Within DFT (r2SCAN), Ag2HgSiSeS3 (space group Cm, #8) (temperature: 300, carriers: electrons, doping: 19) is found to have an n-type power factor anisotropy at 300 K (AMSET, best-axis peak over worst-axis value at the same doping) of 1.8, a maximum figure of merit zT under electron doping at 300 K using an assumed lattice thermal conductivity of 0.05, a deformation potential constant E1 for electrons of 5.4 eV, an electronic relative permittivity εel provided to AMSET of 7.3, a static dielectric constant εs (AMSET input) of 13.8 and an effective polar phonon energy of 14 meV.